## (0001) facet of a graphite crystal, one impact of a neutral 5 eV Ar atom, incidence angle 60° from the surface normal, impact parameters 1.79 and 1.37 Å to two top-layer C atoms, slab at 0 K, depth measured from the topmost host atom, positive inward
r2SCAN molecular dynamics results
remark: one trajectory, not a mean
depth of the projectile (at 72.8 fs): -2.26 Å
depth of the projectile (at 88.4 fs): -2.39 Å
depth of the projectile (at 119.6 fs): -2.84 Å
depth of the projectile (at 135.2 fs): -3.09 Å
depth of the projectile (at 150.7 fs): -3.36 Å
depth of the projectile (at 181.9 fs): -3.89 Å